First-principles data

At the PBE0-D3(BJ) level, the gas-phase reaction LaCl2(OEt) → LaCl2 + OEt shows an interatomic distance from lanthanum to the oxygen atom of the leaving ligand in the reactant of 2.073 Å, a total Wiberg-Mayer bond index to the leaving ligand of 1.17, a compliance-based force constant of the bond that breaks of 282 N/m, a Bader charge of the leaving ligand in the reactant of -0.65 e and an electronic bond dissociation energy without fragment relaxation of 492 kJ mol⁻¹.

At the PBE0-D3(BJ) level, the gas-phase reaction La(OMe)3 → La(OMe)2 + OMe shows an interatomic distance from lanthanum to the oxygen atom of the leaving ligand in the reactant of 2.146 Å, a total Wiberg-Mayer bond index to the leaving ligand of 0.99, a compliance-based force constant of the bond that breaks of 229 N/m, a Bader charge of the leaving ligand in the reactant of -0.72 e and an electronic bond dissociation energy without fragment relaxation of 447 kJ mol⁻¹.